Computed values

Within r²SCAN+rVV10, a surface Hf atom (bonded to 6 O, and to O of the adsorbate; 3.8 Å below the adsorbate-free surface's top heavy atom) beside reacted MoO2Cl2 (split into ClMoO2 (on Hf and O) and Cl (on Hf)) on amorphous HfO2 with a surface fluorine density of 6.7 nm⁻² (at a coverage of 0.84/nm²) (remark: one small patch, and a learned potential made the glass; the surface is metastable, as it has a lower form; other products may be lower) is found to have a shortest Hf-O bond distance of 2.00 Å, a longest Hf–O bond length of 2.26 Å and a surface–adsorbate Hf–O bond length of 2.27 Å.